HSE12 gives LaLi₂NaP₂ (112̄0) in #164 (slab thickness = 6.4 Å) a calculated band gap of 1.61 eV.

r²SCAN+SOC predicts that the neutral point defect V_W (next to 2 Mo and 6 W) in MoW₈ in #139 (27 atoms/cell) has a density of states within about 0.4 eV of the Fermi level of 0.491 states/eV per atom.

DFT (LDA) gives a (0001) slab of Rh (rhodium) (≈13 Å thick, Rh → Pd substitution at the outermost Rh sites) a calculated band gap of 0.00 eV.

AM05 predicts that Y₄CSn₂ in #139 (remark: doubtful: it includes the strain energy of another functional's geometry) has a formation energy of -0.73 eV/atom.

hybrid DFT (HSE06) predicts that the neutral point defect La_Ca in AlLaCa₂N in #123 (30-atom supercell, referenced to the pure elements) (remark: doubtful: it includes the strain energy of another functional's geometry) has a formation energy of -0.91 eV.

SevenNet-0 (machine-learned potential) gives MnCuGa in P63/mmc a volume of 13.4 Å³/atom.

hybrid DFT (HSE06) gives the (100) surface of NaNiO2 in Pmmn (7.0 Å film) (remark: doubtful) a calculated band gap of 1.27 eV.

DFT (r2SCAN) predicts that the neutral point defect Au_Ni in Au₂NiMg₄ in #166 (28 atoms/cell) has a density of states within about 0.4 eV of the Fermi level of 0.317 states/eV per atom.

r²SCAN+SOC predicts that Ga₃V₄Ta (010) in #71 (slab thickness = 10.3 Å) has a density of states within about 0.2 eV of the Fermi level of 0.831 states/eV per atom.

DFT (LDA) predicts that Fe₄YP₁₀Se₂ in #1 (two widely spaced dopants) (remark: doubtful: it includes the strain energy of another functional's geometry) has an interaction energy of the pair (negative for attraction) of 0.844 eV.

hybrid DFT (HSE06) gives SnGe₃Si₉C in #8 a volume of 19.7 Å³/atom.

HISS predicts that the (11-20) surface of Mg2Cd3S5 in R-3m (5.6 Å film) (remark: doubtful: it includes the strain energy of another functional's geometry) has a surface energy of 0.96 J/m2.

DFT-PBEsol predicts that the (110) surface of TiTaIn2 in P4/mmm (8.3 Å film) has a work function of 4.13 eV.

sX-LDA predicts that the neutral point defect Se_Pt in a sheet of Pt₂MnSe₆ (27 atoms/cell) has a net spin moment of the cell of 9 μB and a largest spin moment on one atom of 4.395 μB.

hybrid DFT (HSE06) gives Zn₂CdMg₂Se₅ (100) in #44 (slab thickness = 4.1 Å) a surface energy of 0.32 J/m2.

HISS predicts that the (111) surface of Rb2MnI6 in Fm-3m (6.4 Å film) has an ionization energy of 6.36 eV.